First-principles data

| formula | space group | system | functional | remark | result |
|---|---|---|---|---|---|
| Ru | P6$_{3}$/mmc | ordered alloy with germanium at a site fraction x = 1/16 on the ruthenium sublattice, Ru$_{15}$Ge (P$\bar{6}$m2), uncharged cell | r²SCAN | - | mean a-axis lattice parameter in terms of the host cell 2.708 Å; average c-axis length normalized to the host unit cell 4.267 Å |
| AlN | P63mc | ordered alloy with B on 1 of 2 Al sites, wurtzite structure, neutral AlBN2 cell of symmetry Cm, B fills whole (0001) planes | RPBE | B has broken a bond, so the cell is no longer wurtzite | mean a-axis lattice parameter in terms of the host cell 2.735 Å; ⟨b⟩ of the host's cell 3.186 Å; average c-axis length normalized to the host unit cell 4.870 Å; average cell angle ⟨α⟩ in the parent-cell basis 102.37 °; average angle γ of the host's unit cell 115.41 ° |